Simulation summary

formula  space group  theory  R(589 nm) [%]  index of refraction at 589 nm
YAlO<sub>2</sub>S  #99  HSE06+BSE  14.84  2.253